crystal & symmetry & system & theory & remark & result \\
\hline
RbKBa2Ti2Nb2O12 & Pm & - & DFT-r2SCAN & - & V/N 13 Å³ per atom \\
MgAl2SiAs4 & Pc, monoclinic & - & r2SCANh & - & E_f -0.5 eV atom⁻¹ \\
CaRu2H6 & Pnma, orthorhombic & - & DFT-HSE06 & - & calculated direct gap E_g^dir 1.77 eV; D_calc 5.64 g cm⁻³ \\
ordered Rb0.5K0.5FeSiO4 & P21, monoclinic & - & a learned potential, harmonic, on a structure that the potential relaxed and DFT didn't & - & wavenumber of the lowest-lying q = 0 optical phonon computed with an ML potential (negative for an unstable mode) 47 cm^-1; highest Γ-point phonon frequency without LO-TO splitting (machine-learning potential) 1018 cm^-1; lowest cell-doubling zone-boundary phonon frequency (MLIP, imaginary modes shown as negative) 41 cm^-1; frequency of the most unstable phonon mode with a machine-learned interatomic potential (negative, or 0 if all modes are stable) 0 cm^-1; highest phonon frequency from a machine-learned interatomic potential 1030 cm^-1; mean phonon frequency ⟨ω⟩ (MLIP) 409 cm^-1 \\
NdLuSc2O6 & Pmc21 & - & DFT-r2SCAN & - & E_f -3.8 eV atom⁻¹ \\
Zn4Si10O23F2 & C2, monoclinic & - & HSEsol & - & calculated direct gap E_g^dir 5.84 eV; D_calc 2.88 g cm⁻³; energy above the lowest-energy combination of other phases 23 meV/atom \\
La2HfO2N2 & Pbam, orthorhombic & - & DFT-r2SCAN & - & E_f -2.6 eV atom⁻¹ \\
ordered Ga2Te1.5Se1.5 & P1, triclinic & - & r2SCAN, static, by perturbation theory & - & powder-averaged static SHG coefficient 69.32 pm/V; maximum static SHG coefficient for parallel polarizations 133.18 pm/V \\
Sr2Ac3N3H4 & I4/mmm, tetragonal & - & DFT-r2SCAN & - & K_0 60 GPa \\
NaSm3SiTe3S4 & P63, hexagonal & - & DFT-HSE06 & - & V/N 25 Å³ per atom \\
chalcopyrite BeSnAs2(111) surface & - & - & DFT-r2SCAN & may be polar & specific surface energy 0.9 J m-2 \\
Sc6Mg2Zn(107) surface & I4/mmm, tetragonal & - & DFT (LDA) & - & work function Φ 3.8 eV \\
PbTbF5 & P3m1, trigonal & - & DFT-r2SCAN & - & V/N 15 Å³ per atom \\
Mg3Rh4Al & I41/amd & - & DFT-r2SCAN & - & modulus of elasticity in shear 78 GPa; Young's modulus 200 GPa \\
MgIn2Se2I2 & R-3m, rhombohedral & temperature: 300, mass of: I, mass: 35.5 & Boltzmann equation in r2SCAN+rVV10, with I's mass set to 35.5 & - & Tr(κ_ph)/3 at T = 300 K from the phonon Boltzmann equation at the r2SCAN level, with one atomic species assigned a different mass 5.25 W/(m K); lattice thermal conductivity along the most conductive direction at 300 K (BTE, r2SCAN, atomic mass of one element changed) 7.59 W/(m K); κ_lat along the lowest-conductivity axis (T = 300 K, BTE, r²SCAN, mass of one atomic species changed) 0.57 W/(m K); κ_lat anisotropy ratio (max/min) at 300 K from the r2SCAN phonon BTE with mass substitution on a single element 13.41; isotopically pure average lattice thermal conductivity at 300 K (r2SCAN, BTE, one element's mass changed) 5.31 W/(m K); average phonon linewidth-to-frequency ratio at 300 K from the r2SCAN Boltzmann transport equation with the mass of one element modified 1.70 % \\
Ca2YCu2Si2S & R-3m, rhombohedral & spin-orbit: if heavy & DFT-r2SCAN & - & r2SCAN resistivity of a square wire of width 8 nm at 300 K, including any spin-orbit correction 28.9 μΩ cm \\
NaCu3TiSe4 & P-421m & - & DFT-HSE06 & - & E_f -0.8 eV atom⁻¹ \\
SrBi2O4 & Pbam & - & r2SCAN+rVV10 & - & V/N 20 Å³ per atom \\
LaSi2 & P6/mmm & (11-22) surface & DFT-r2SCAN & - & work function Φ 3.5 eV \\
Cs2CdGeTe4 & C2 & - & r2SCAN+rVV10 & - & magnetic moment per atom 0.0 μ_B/atom \\
Si3As2S3 & Imm2 & temperature: 300, carriers: holes, doping: 19 & strained cells' stresses (r2SCAN+rVV10) & - & input longitudinal modulus for the AMSET calculation 84 GPa \\
MgCo2O4 & R3m, rhombohedral & - & DFT-r2SCAN & - & fraction of the positive contribution to thermal expansion canceled by modes with negative Grüneisen parameters at 300 K (r2SCAN) 1 %; α_V/3 at 300 K (r2SCAN, full QHA) 6.7 ×10⁻⁶ K⁻¹ \\
Bi2HgO4 & C2/m, monoclinic & - & Meep, on r2SCAN+rVV10 with the gap of HSE06 & - & flat-lens zone efficiency η under 633 nm illumination 58 % \\
CoNiBe2(120) surface & Pmc21, orthorhombic & - & DFT-r2SCAN & - & work function Φ 4.9 eV \\